gaseous CoCl(CO)3⁻ (doublet, anion of: tricarbonylchlorocobalt) was studied in ωB97X-D3(BJ), where its ZPVE equals 0.656 eV, its lowest harmonic vibrational wavenumber equals 47 cm^-1 and its harmonic wavenumber of the highest-frequency mode equals 2108 cm^-1.
Within ωB97X-D3(BJ), gaseous ZnH(tBu)⁺ (doublet, cation of: (tert-butyl)hydridozinc) is found to have a ZPVE of 3.397 eV.